Calculated properties

Sb adatom on free-standing phosphorene by hybrid DFT (HSE06) (remark: such sites, shapes and spins missed their lab check) → vertical distance of Sb above the outermost atomic plane, charge 0 1.73 Å, Bader partial charge on the Sb atom, cell charge 0 0.28 e, spin magnetic moment per supercell, charge state -1 0.0 Bohr magnetons, nearest-neighbor distance of the Sb atom (to P) in the -1 charge state 2.39 Å, vertical distance of Sb above the outermost atomic plane, charge -1 1.71 Å, Bader partial charge on the Sb atom, cell charge -1 0.15 e